First-principles data

Within DFT (PBEsol), monoclinic AlInSe₃ (Cc) is found to have a transverse elastic wave velocity in the polycrystal of 1.848 km/s and a ΘD (elastic) of 205.1 K.